Li5ZrSc4 (space group #123)
functional: PBEsol
wavenumber of the lowest-lying optical phonon at the Brillouin zone centre (negative if imaginary): 62.96 cm-1

InLi3 (space group #139)
functional: r2SCAN+SOC
volume: 18.3 Å³/atom

Ni3MnFe (space group #63)
functional: PBEsol
mass density: 8.604 g/cm³
mean nearest-neighbour distance: 2.443 Å
unit-cell parameter a: 3.404 Å
lattice constant b: 18.08 Å
c: 3.598 Å
avg. NN distance at the Mn site (12 neighbors): 2.531 Å

Ni7Rh2 (space group #69)
functional: PBEsol
mass density: 10.14 g/cm³
mean nearest-neighbour distance: 2.471 Å
unit-cell parameter a: 3.566 Å
lattice constant b: 10.59 Å
c: 10.70 Å
avg. NN distance at the Ni site (12 neighbors): 2.507 Å

Al5IrHf2 (space group #12), on the lattice of Ti2IrAl5
functional: HSE06
theoretical bandgap energy: 0.00 eV

CrPt12Zn3 (space group P4/mmm)
functional: HSE06
magnetization M: 0.16 μ_B/atom

PbHg4SeTe4 (space group Imm2)
functional: PBEsol
formation energy from the elements: -0.15 eV per atom

C2N2 (space group #61), +1% biaxial strain in the (001) plane
functional: HSE06+D3
longest N–X distance (X = first-shell neighbor): 1.153 Å

ZrWS3Se (space group Pm), +4.5% uniaxial strain along [001]
functional: r2SCAN+rVV10
longest W–X distance (X = first-shell neighbor): 2.581 Å
average transverse strain: -0.882 %

SnCaSr4S6 (space group #12)
functional: r2SCAN
volume: 26.6 Å³/atom

ZnCdCaSi2 (space group #119)
functional: mBEEF
volume: 20.0 Å³/atom

Ag2Cu2AlInGa2Se4Te4 (space group C2), -1% biaxial strain in the (100) plane
functional: PBEsol
strain energy: 1.621 meV per atom
mean biaxial stress (tension positive): -0.945 GPa

C3H9ClSi (space group #11)
functional: HSE06+BSE
binding energy Eb of the lowest-energy direct exciton: 1.574 eV
first bright exciton energy EX: 5.675 eV
589 nm refractive index with excitonic contributions included: 1.683

CdMnMg2SeTe3 (space group #6), on the lattice of Mg2CdHgSeTe3
functional: PBEsol+DMFT
largest persistent d-electron local moment in the paramagnet: 4.843 μ_B
largest instantaneous d-electron local moment: 4.859 μ_B

SnLi2F6 (space group #146), on the lattice of Li2PbF6
functional: TASK
effective mass of electrons: 1.35 m_0

Ge4Se3Te (space group Pm), +1.6% uniaxial strain along [010]
functional: optPBE-vdW
remark: doubtful
effective mass of electrons: 0.23 m_0